PBEsol+D3(BJ) predicts that orthorhombic CSe₂ (#64) (1 GPa) (remark: doubtful: it includes the strain energy of another functional's geometry) has an enthalpy relative to the R-3c phase of -18.67 meV atom⁻¹.